Compound & Symmetry & Functional & Volume [Å³ per atom] \\
\hline
SnGeBi$_{4}$Te$_{8}$ & P2/m, monoclinic & r2SCAN+rVV10 & 33.3 \\